Within r²SCAN+D3(BJ)+SOC, the (1 1 0) surface of intermetallic RhAuCuZn (#216) (8.5 Å thick film) is found to have a surface energy of 1.99 J/m².